First-principles data

| compound | system | method | remark | upper cutoff frequency for 50% of the cumulative phonon thermal conductivity [THz] | cutoff phonon mean free path for 50% accumulation of κ_lat [nm] |
|---|---|---|---|---|---|
| 3C-carborundum | Sn at the C position, 1e20 neutral defects per cm³ at 300 K, in the relaxation time approximation | PBEsol (partly with r²SCAN force constants) + T-matrix and Boltzmann transport | the same calculation in r2SCAN missed its lab check; may not be converged in the phonon mesh | 2.9 | 240 |